DFT results

* Li2MgSb (Fm-3m): r2SCAN width of the clear window above the lowest plasmon 0.00 eV, width of the hyperbolic range of photon energy 0.00 eV, chroma C* 17, lightness L* 66, redness a* 3, yellowness b* -17
* Cs2PdCl4F (No. 139): r2SCAN formation energy -1.7 eV per atom
* LiAl3CO3 (No. 36): r2SCAN density-of-states mass of the electrons 0.39 mₑ, electron mass in the lightest direction 0.39 mₑ, electron mass in the heaviest direction 0.41 mₑ, electrons' distance to the next band at their edge 1.72 eV, density-of-states mass of the holes 5.85 mₑ, hole mass in the lightest direction 2.04 mₑ
* Na4Sn4(C2O4)3F6 (No. 2): HSE06 calculated least direct gap 3.36 eV